Simulation summary

Formula  System  Method  Remark  Minimum Si–Si bond length [angstrom]  Largest bond length d(Si–Si) [angstrom]  Bond length between surface Si and adsorbate Cl [angstrom]
Si(111), with one F on each top Si atom  surface Si atom (bonded to 3 Si, and to Cl of the adsorbate; 1.6 Å below the adsorbate-free surface's top heavy atom) beside reacted BCl3 (split into BCl2F (with F from the slab, with no bond to the surface) and Cl (on Si)), coverage 0.87 per nm²  r2SCAN+rVV10  an idealized termination; other products may be lower  2.34  2.35  2.06